Simulation summary

| compound | symmetry | functional | remark | energy of mixing from Nb3VS10 and Ta3VS10 in the Pm structure [meV/atom] |
|---|---|---|---|---|
| TaNb₂VS₁₀ | Pm | B1WC | doubtful: it includes the strain energy of another functional's geometry | 0.068 |
| Ta2NbVS10 | Pm | DFT-LDA | doubtful: it includes the strain energy of another functional's geometry | -0.862 |